Simulation summary

tetragonal HfZrTa₂Ge₂ [I4mm], -1% uniaxial strain along [110] by HSE06 hybrid DFT -> calculated band-gap energy 0.00 eV
trigonal Ti₂SnSSe₅ [P3m1] by rVV10 -> C33 38.69 GPa, C44 8.43 GPa, isotropic Poisson ratio (VRH) 0.277
monoclinic ordered MgS₀.₂₅Te₀.₇₅ [Cm], +2% biaxial strain in the (001) plane, other dimensions held by DFT (PBEsol) -> lowest optical-branch frequency at the BZ center (negative for an imaginary mode) 43.52 cm^-1, orientationally averaged electronic relative permittivity εr,∞ 5.389, zero-frequency electronic refractive index (directional average) 2.321
BeMg2ZnTe4 [P-42m] by r2SCAN meta-GGA -> ρ_calc 4.460 g/cm^3, average nearest-neighbor distance 2.590 angstrom, unit-cell edge length a 6.124 angstrom, c-axis lattice parameter 6.288 angstrom, mean bond length at the Zn site for 4-fold coordination 2.673 angstrom, mean bond length at the Mg site for 4-fold coordination 2.774 angstrom